Q: What does transition-state theory on HSE06-D3(BJ)//r2SCAN+rVV10 with a CCSD(T) cluster correction give for the etch step (*O)SiF3 + HCl(g) + H2O(g) → *OH + H2O(g) + SiClF3(g) (HCl breaking the last Si-O back bond, with H2O as the proton's relay; once the site has reacted with 1 HF) on α-quartz SiO2(0001) with 9.7 geminal silanols per nm² (1.44 nm² cell) (remark: r2SCAN+rVV10 missed its lab check on barriers; a proton is already shared or passed in the adsorbed state; the products lie above the transition state)?
A: The log10 of the rate constant in s⁻¹ for reaction from the adsorbed state at 25 °C is -13.2 and the log10 of the rate constant in s⁻¹ for reaction from the adsorbed state at 250 °C is -2.5.

Task: estimate the rev-vdW-DF2 result for the band of the symmetric C-H stretch of CH3 bonded to C (one mode per cell) at the reacting site after the step O-H* + ZnEt2 → O-ZnEt* + C2H6 on amorphous InGaZnO4 surface carrying 6.9 × 10¹⁴ OH/cm² (cell covering 1.2 square nanometres) (remark: one small patch, and a learned potential made the glass; the product may have lower forms).
Answer: average interatomic distance in the bonds that stretch 1.104 angstrom

Task: estimate the LAK ΔSCF on r2SCAN geometries result for an In atom (with a share of the trapped electrons; neighbours O at 2.09, 2.15 and 2.17 Å; nearest metal Zn at 2.60 Å; 4.52 Å from the defect) at interstitial H (charge -1; as a hydroxyl; nearest metals Zn at 2.4 Å, In at 2.6 Å, Ga at 2.6 Å, In at 2.7 Å and In at 2.9 Å) in non-crystalline In–Ga–Zn oxide with [In]:[Ga]:[Zn] = 3:1:1 (remark: not checked against measurements; a learned potential made the glass; metals trap two of the electrons, and in HSE06 such forms are almost never as stable as charge +1; includes a lasting rearrangement of the glass; without the cell's charged background, about 0.2 eV higher per unit of positive charge).
Answer: In 3d chemical shift in binding energy, referenced to the average of all In sites in the defect-free film -0.31 eV

Q: What does DD-PBE0 on HSE06 geometries give for the V_Mg-Al_Mg complex in cubic MgO (Fm-3m) (charge +1, spin 1, about C2v symmetry, nucleus: Mg with 6 O at 2.05 to 2.14 Å, 2.14 Å from the atom with the most spin, mean of 4 alike) (remark: the sign means little, as η is near 1)?
A: The ²⁵Mg quadrupolar coupling constant C_Q is -3.05 MHz.

Q: What does transition-state theory on RPBE//r2SCAN+rVV10 give for the ligand transfer F* + SnCl4 → Cl* + SnFCl3, which hands Cl to a top Hf atom (originally bonded to 6 F) on non-crystalline HfF4 (simulation cell with a 1.39 nm² cross-section parallel to the surface) (remark: r2SCAN+rVV10 missed its lab check on barriers; a higher saddle may lie on the way; a lower path may exist; one site of one small amorphous model; the products lie above the transition state)?
A: The log10 of the gas-surface reaction rate per open site in s⁻¹ at 1 Torr and 150 °C, gas phase as the initial state is -10.0, the log10 of the gas-surface reaction rate per open site in s⁻¹ at 1 Torr and 250 °C, gas phase as the initial state is -8.1 and the log10 of the gas-surface reaction rate per open site in s⁻¹ at 1 Torr and 350 °C, gas phase as the initial state is -6.8.

Task: estimate the r2SCAN with a full core hole result for an O atom (neighbours Ga at 1.82 Å (which has 4 O), In at 2.12 Å (6 O), In at 2.19 Å (5 O)) in non-crystalline In–Ga–Zn oxide with [In]:[Ga]:[Zn] = 1:2:1 (melt-quench model no. 8, without defects, 1 eV smearing, energy calibration from the experimental ZnO peak position) (remark: not checked against measurements; a learned potential made the glass).
Answer: X-ray absorption cross-section σ at O K-edge peak 1 of 2 0.96 Mb and O K-edge XANES peak height (absolute cross section, 2nd of 2 peaks) 0.94 Mb

Q: What does rev-vdW-DF2//r2SCAN+rVV10 give for the etch step *GaF3 + HCl(g) → *GaF3-Cl + H (on 1 O), where Cl is shared with Ga (HCl splitting its H-Cl bond) on fluorinated beta-phase Ga2O3(010) carrying 2.9 on-top F and 8.7 bridging F per nm² (computational cell spanning 1.37 nm² in the surface plane) (remark: not checked against measurements; other bonds change too; the product isn't quite the equation's; the surface is metastable, as it has a lower form)?
A: The ΔE_rxn from isolated reactants to product is -0.81 eV.

Task: estimate the rev-vdW-DF2 result for the reaction 2 Ni(iPr-dad)2(g) + 1/2 Si2Cl6(g) → Ni2Si(s) + 4 CH3CN(g) + 6 C2H4(g) + 4 C2H2(g) + 4 HCN(g) + 13/2 H2(g) + 3 HCl(g) (iPr-dad: 1,4-diisopropyl-1,4-diazabutadiene) (remark: this method missed its lab check, putting depositions too far uphill).
Answer: reaction energy (electronic) 27.65 eV, reaction Gibbs energy at 200 °C with all gaseous species at partial pressures of 1 bar 5.67 eV, reaction Gibbs energy at 300 °C with all gaseous species at partial pressures of 1 bar 1.77 eV and reaction Gibbs energy at 400 °C with all gaseous species at partial pressures of 1 bar -2.13 eV